[r²SCAN on r²SCAN+rVV10 geometries] amorphous SiO2 with 4.1 Si-CH3 per nm², surface C atom (bonded to 3 H; 1.3 Å below the adsorbate-free surface's top heavy atom) beside reacted atomic Cl (bonded to the surface, from which CH3 came loose), coverage 0.69 per nm² (remark: one small patch, and a learned potential made the glass; other products may be lower): Bader charge of C (ground state) = -0.15 e, Bader charge of C (with the core hole, counting its charge) = -0.84 e, local spin moment of C (ground state) = 0.49 μB, local spin moment of C (with the core hole) = 0.63 μB
[r²SCAN on r²SCAN+rVV10 geometries] clean Ir(111) surface, C atom (bonded to H, O and 2 C) of intact adsorbed AlMe2(OiPr), coverage = 0.98/nm2 (remark: partly dissociated, with a bond stretched by over 18%): Bader charge of C (ground state) = 0.47 e, Bader charge of C (with the core hole, counting its charge) = -0.57 e, adsorbate's gain of Bader electrons with the core hole (which overstates the charge transfer) = 0.47
[r2SCAN meta-GGA] Ru (P63/mmc), cleavage through a sheet of interstitial C in the (0001) plane, 3.95 C per nm² or 1 per 4 primitive cells of the plane, neutral cell, cut between atomic planes 2.13 Å apart, with C on the relaxed surface after cleaving: Bader charge of C = -0.63 e, shortest C-Ru distance = 1.922 Å, height of C above the outermost host atom = 1.00 Å
[r²SCAN on r²SCAN+rVV10 geometries] bare α-Al2O3(0001), C atom (bonded to 3 H and C; one of 4 alike) of intact adsorbed Si(OEt)4, coverage 0.73 per nm²: Bader charge of C (ground state) = 0.05 e, Bader charge of C (with the core hole, counting its charge) = -1.11 e, adsorbate's gain of Bader electrons with the core hole (which overstates the charge transfer) = 0.07, range of the initial-state C 1s shifts over the like atoms (highest less lowest) = 0.69 eV